Boltzmann equation in PET-MAD, on a structure that the potential relaxed and DFT didn't run on Na₃AlP₂ (sodium aluminum phosphide) [Ibam], temperature: 300 finished: off-diagonal share of the lattice thermal conductivity at 300 K in an MLIP-based BTE calculation = 22 %, proportion of heat-carrying phonon scattering due to 4-phonon interactions at 300 K (Peierls-Boltzmann equation, machine-learning force field) = 16 %, mean free path above which phonons carry half of the heat at 300 K (Boltzmann transport, machine-learned potential) = 3.5 nm
Boltzmann equation in PET-MAD, on a structure that the potential relaxed and DFT didn't run on SrAs₂O₆ [P6₃/mcm], temperature: 300 finished: off-diagonal share of the lattice thermal conductivity at 300 K in an MLIP-based BTE calculation = 2 %, proportion of heat-carrying phonon scattering due to 4-phonon interactions at 300 K (Peierls-Boltzmann equation, machine-learning force field) = 3 %, mean free path above which phonons carry half of the heat at 300 K (Boltzmann transport, machine-learned potential) = 35.3 nm